## Gd₂AlGaO₆ (gadolinium aluminum gallium oxide) (Cm, no. 8)
GGA-PBEsol results
Gd-site bond distance averaged over the first neighbor shell: 2.260 angstrom